dissociation of adsorbed SiH₂I₂ into adsorbed SiHI₂ and H on PF₃-precovered Ni/Si-terminated NiSi(111) (2.6 PF₃/nm²), 1.16 nm² of surface per periodic cell by r²SCAN+rVV10//rev-vdW-DF2 (remark: the same calculation in rev-vdW-DF2 missed its lab check on clean surfaces' barriers; it may split as it lands; the barrier may be too high, as the path starts above the reactants' lowest state; the layer rearranges into a higher form than its reference, and a lower one may exist) => activation barrier from the adsorbed reactant 0.57 eV
the reaction Sc(acac)3* → Sc(acac)2* + acac* on Al/Sc-terminated Al3Sc(111) precovered with 1.5 acac per nm², 2.03 nm² cell, acac: acetylacetonate by RPBE//rev-vdW-DF2 (remark: the saddle has no imaginary mode on a rigid slab; DFT didn't follow the whole path; the reactant is unbound in this method, so this means little) => activation barrier from the adsorbed reactant 0.53 eV
reaction Al(N(CH3)2)2I* → Al(N(CH3)2)2* + I* on Al/Cu-terminated θ-CuAl2(101) by r²SCAN+rVV10//rev-vdW-DF2 (remark: the same calculation in rev-vdW-DF2 missed its lab check) => activation barrier from the adsorbed reactant 0.57 eV, energy of the transition state relative to the gas-phase reactant -2.26 eV
reaction Mo(PhEt)2* → Mo(PhEt)* + PhEt* on Mo(110) precovered with 9.1 O per nm², 1.75 nm² cell, PhEt: ethylbenzene by r²SCAN+rVV10//rev-vdW-DF2 (remark: the same calculation in rev-vdW-DF2 missed its lab check on clean surfaces' barriers; includes a transfer of charge that depends on the cell, and is probably overstated; the path may rise further; only an estimate, as no saddle converged) => activation barrier from the adsorbed reactant 0.83 eV
reaction Mo(C6H6)2* → Mo(cyclo[CCHCHCHCHCH])(C6H6)* + H* on Si-terminated tetragonal MoSi2(112) precovered with 6.1 Cl per nm², 1.65 nm² of surface per periodic cell by optB88-vdW//rev-vdW-DF2 (remark: the same calculation in rev-vdW-DF2 missed its lab check on clean surfaces' barriers; the surface itself rearranges; includes a transfer of charge that depends on the cell, and is probably overstated; the layer rearranges into a higher form than its reference, and a lower one may exist; the search may have missed a lower arrangement of the layer; may include a further rebuilding of the surface; only an estimate, as no saddle converged) => activation barrier from the adsorbed reactant 1.34 eV
conversion of adsorbed Ru(cymene)(chd) into adsorbed Ru(cyclo[C(CH(CH₂)(CH₃))CHCHC(CH₃)CHCH])(chd) and adsorbed H on Ru(10-15) precovered with 5.9 NH per square nanometre, 1.69 nm² cell, chd: 1,3-cyclohexadiene, cymene: p-cymene by r²SCAN+rVV10//rev-vdW-DF2 (remark: the same calculation in rev-vdW-DF2 missed its lab check on clean surfaces' barriers; the layer rearranges into a higher form than its reference, and a lower one may exist; an adsorbate's ring lies on the surface, and has nearly left its metal; an adsorbed state may be short-lived; the search may have missed a lower arrangement of the layer; a lower path, on which other bonds change too, may exist) => activation barrier from the adsorbed reactant 0.96 eV
the reaction AlH3(N(CH3)3)* → AlH3* + N(CH3)3* on Al/Co-terminated CoAl(110) precovered with 3.3 CH2CHCH2 per nm², 0.91 nm² cell by rev-vdW-DF2 (remark: this method missed its lab check on clean surfaces' barriers; only an estimate, as no saddle converged) => activation barrier from the adsorbed reactant 0.45 eV, energy of the transition state relative to the gas-phase reactant -2.30 eV
the reaction CH3C(O)CHC(CH2)O* → CH3C(O)CHCCH2* + O* on Si-terminated PtSi(011) (axes b < a < c) precovered with 15.8 Si per nm², 1.58 nm² cell by rev-vdW-DF2 (remark: this method missed its lab check on clean surfaces' barriers; the surface itself rearranges; the layer rearranges into a higher form than its reference, and a lower one may exist; the search may have missed a lower arrangement of the layer; the barrier may be too low, as DFT didn't follow the whole path) => activation barrier from the adsorbed reactant 0.65 eV, reverse activation barrier from the separately adsorbed products 1.40 eV
Al(CH₂CHCH₂)I* → Al(CH₂CHCH₂)* + I* on the Al-terminated NiAl(100) surface by rev-vdW-DF2 (remark: this method missed its lab check) => activation barrier from the adsorbed reactant 0.03 eV
MoO₂Br₂* → MoO₂Br* + Br* on I-precovered, Si-terminated Mo₃Si(110) (5.9 I/nm²), 1.35 nm² of surface per periodic cell by RPBE//rev-vdW-DF2 (remark: the layer rearranges into a higher form than its reference, and a lower one may exist; the barrier may be far too high, as the path may not begin at the reactant's lowest pose; only an estimate, as no saddle converged; the reactant is unbound in this method, so this means little) => activation barrier from the adsorbed reactant 0.38 eV
TiI* → Ti* + I* on Al₃Ti(110), Al termination, C precoverage 10.7 nm⁻², 1.4 nm² of surface per periodic cell by rev-vdW-DF2 (remark: this method missed its lab check on clean surfaces' barriers; the surface itself rearranges; the layer has a lower arrangement that the search missed; may include a further rebuilding of the surface) => activation barrier from the adsorbed reactant 0.26 eV
elementary step CoH(PF₃)₄* → CoH(PF₃)₃* + PF₃* on CoSi(100) (Co/Si termination) precovered with 5.1 CH₃ per nm², 1.56 nm² of surface per periodic cell by optB88-vdW//rev-vdW-DF2 (remark: the same calculation in rev-vdW-DF2 missed its lab check on clean surfaces' barriers; it may split as it lands; only an estimate, as no saddle converged) => activation barrier from the adsorbed reactant 0.98 eV
surface step CpIr(cod)* → CpIr(cyclo[CCH₂CH₂CHCHCH₂CH₂CH])* + H* on the Ir(100) surface, cod: 1,5-cyclooctadiene by rev-vdW-DF2 (remark: this method missed its lab check) => activation barrier from the adsorbed reactant 0.84 eV, energy of the transition state relative to the gas-phase reactant -0.94 eV
reaction Cu(cyclo[CCHCHCHCH])(P(CH3)3)* → Cu(P(CH3)3)* + cyclo[CCHCHCHCH]* on Al/Cu-terminated η2-CuAl(001) (axes b < c < a) by optB88-vdW//rev-vdW-DF2 (remark: the same calculation in rev-vdW-DF2 missed its lab check) => activation barrier from the adsorbed reactant 0.75 eV
reaction HfCpCl3* → HfCl3* + (Cp)* on Hf/N-terminated HfN(100) by RPBE//rev-vdW-DF2 (remark: DFT didn't follow the whole path) => activation barrier from the adsorbed reactant 0.81 eV, energy of the transition state relative to the gas-phase reactant -0.63 eV
NiN_ads → Ni_ads + N_ads on Ni₂Al₃(10-11), Al-terminated by rev-vdW-DF2 (remark: this method missed its lab check; the saddle has no imaginary mode on a rigid slab; the saddle is mainly another motion than the bond's breaking) => activation barrier from the adsorbed reactant 0.00 eV
the reaction Rh(EtCp)(chd)* → Rh(cyclo[CH2CHCHCHCHCH])(EtCp)* + H* on Rh(211), chd: 1,3-cyclohexadiene by rev-vdW-DF2 (remark: this method missed its lab check; an adsorbate's ring lies on the surface, and has nearly left its metal; further bonds break past the saddle) => activation barrier from the adsorbed reactant 0.55 eV
the reaction CHC* → C2* + H* on Sc/Si-terminated ScSi(010) (axes c < a < b) by optB88-vdW//rev-vdW-DF2 (remark: the same calculation in rev-vdW-DF2 missed its lab check) => activation barrier from the adsorbed reactant 0.89 eV
decomposition of HBr* to Br* and H* on Si-terminated HfSi(210) (b < c < a) by optB88-vdW//rev-vdW-DF2 (remark: the same calculation in rev-vdW-DF2 missed its lab check; the saddle is mainly another motion than the bond's breaking) => activation barrier from the adsorbed reactant 0.03 eV, energy of the transition state relative to the gas-phase reactant -0.59 eV
reaction Ti(CH3)2Cp2* → Ti(CH3)2(Cp)* + (Cp)* on Si-terminated C49-TiSi2(021) (axes a < c < b) by optB88-vdW//rev-vdW-DF2 (remark: the same calculation in rev-vdW-DF2 missed its lab check; the path may rise further; the barrier may be far too high, as the path may not begin at the reactant's lowest pose; only an estimate, as no saddle converged) => activation barrier from the adsorbed reactant 1.41 eV, energy of the transition state relative to the gas-phase reactant 0.10 eV
the reaction CoH(PF3)4* → CoH(PF3)3* + PF3* on Si-terminated CoSi2(111) precovered with 5.4 Cl per nm², 1.49 nm² cell by RPBE//rev-vdW-DF2 (remark: the barrier may be too high, as the path starts above the reactants' lowest state; only an estimate, as no saddle converged; the reactant is unbound in this method, so this means little) => activation barrier from the adsorbed reactant 2.78 eV
elementary step Al(N(CH₃)₂)2Cl* → Al(N(CH₃)₂)2* + Cl* over the Al–Ru-terminated (110) surface of RuAl by r²SCAN+rVV10//rev-vdW-DF2 (remark: the same calculation in rev-vdW-DF2 missed its lab check; the slab's lower magnetic state isn't used; the top lies below the separated reactants or products) => activation barrier from the adsorbed reactant 0.42 eV, energy of the transition state relative to the gas-phase reactant -2.90 eV
SiH₂Cl₂* dissociation to SiH₂Cl* + Cl* over Si-precovered, Si-terminated tetragonal WSi₂(112) (14.5 adatoms/nm²), 1.24 nm² of surface per periodic cell by RPBE//rev-vdW-DF2 (remark: the surface itself rearranges; the layer rearranges into a lower form than its reference; an adsorbed state may be short-lived; the search may have missed a lower arrangement of the layer) => activation barrier from the adsorbed reactant 0.62 eV
MoOBr₂* → MoOBr* + Br* on the Si-terminated Mo₅Si₃(110) surface by RPBE//rev-vdW-DF2 => activation barrier from the adsorbed reactant 0.74 eV